Computed values

When Ba₅Bi₃ (space group P6₃/mcm, hexagonal) is calculated with WC (remark: doubtful), the density of states within about 0.4 eV of the Fermi energy is 0.373 states/eV per atom.
When VSn₂S₅Se (space group P3m1, trigonal) (-1.6% uniaxial deformation along [11̄00]) is calculated with HSEsol, the calculated VBM–CBM gap is 0.00 eV.
When InGa4AlN6 (space group P3m1) (-1% uniaxial strain along [0001]) is calculated with MS2, the conduction-band effective mass is 0.16 m₀.
We ran DFT (r2SCAN) on In₃GaSb₂As₂ (space group R3m, rhombohedral) and found that its calculated VBM–CBM gap is 0.00 eV.